Within r2SCAN+U, TaV2O6 (space group Pc) is found to have a net moment of 0.33 μB/atom.

Within r2SCAN, MnFeGe (space group P-3m1) is found to have a net moment of 0.56 μB/atom.

Within r2SCAN+rVV10, NiCu4P2 (space group Cmcm) is found to have a net moment of 0.00 μB/atom.

In4Hf3O12 (space group R3) was studied in r2SCAN, where its net moment equals 0.00 μB/atom.

Within r2SCAN, BaAc3Mn4O12 (space group I4/mmm) is found to have a net moment of 0.75 μB/atom.

NbRuS4 (space group C2/m) was studied in r2SCAN+rVV10, where its net moment equals 0.00 μB/atom.

Within r2SCAN, WBe2 (space group P6/mmm) is found to have a net moment of 0.00 μB/atom.

YPSe3 (space group P212121) was studied in r2SCAN+rVV10, where its net moment equals 0.00 μB/atom.